DFT results

Crystal; Symmetry; Method; Lattice constant a [Å]; Lattice constant c [Å]; Density [g/cm³]; Mean distance to the nearest neighbour [Å]; Mean distance from Ta to its 6 nearest neighbours [Å]
C2 Ta1 V1; R3̄m; GGA-PBE; 3.076; 14.88; 10.46; 2.149; 2.201